rev-vdW-DF2 predicts that Al(C2H5)2(EtCp) adsorbed on Al/Ru-terminated RuAl(110) (remark: an adsorbate's ring lies on the surface, and has nearly left its metal) has a shortest Al–Ru bond length between adsorbate and surface of 2.48 Å, a shortest Al-Al bond length at the adsorbate/surface interface of 2.59 Å, a shortest C–Ru bond length between adsorbate and surface of 2.24 Å, a longest Al-C bond length in the adsorbate of 2.17 Å, an Al–H bond distance in the adsorbate of 1.97 Å and a max. C-C bond length (adsorbate) of 1.53 Å.